Computed values

DFT-r2SCAN run on CsAgF3 (space group I4/mmm) finished: Ag–F nearest-neighbor distance = 2.08 angstrom, Cs–F nearest-neighbor distance = 3.12 angstrom
DFT-r2SCAN run on Y3MgAl2 (space group P4/mmm) finished: free-carrier plasma frequency = 2.77 eV, rms electron group velocity at EF = 3.74 ×10⁵ m/s, product of resistivity and mean free path = 25.7 ×10⁻¹⁶ Ω m², minimum plasma frequency = 2.45 eV, maximum plasma frequency = 2.92 eV, best-axis ρλ = 22.3 ×10⁻¹⁶ Ω m²
DFT-HSE06 run on Na3CrTi2S6 (space group C2/m, #12) finished: theoretical band-gap energy = 1.22 eV
DFT-r2SCAN run on Mg2FeRh4Sn (space group P4/mmm, #123) finished: total DOS at the Fermi energy calculated with SOC = 0.21 per eV per atom